First-principles data

Within r2SCAN meta-GGA, Ag3BiHf20Sn12 (space group P-31m) is found to have an average volume per atom of 21.2 Å^3/atom.
Within the study of adsorption in HSE06+D4 (starting from r2SCAN's structures), the (100) surface of AgCuGaInTe4 (space group I-4) is found to have an energy of adsorption of CO from the D4-corrected HSE06 hybrid functional of -0.24 eV.
Within DFT-LDA, Ti2Zr (space group P6/mmm) is found to have a net magnetic moment μ of 0.00 μ_B/atom.
Cs2O2Pb (space group P-1) was studied in G0W0 with spin-orbit coupling, where its theoretical electronic band gap equals 3.37 eV.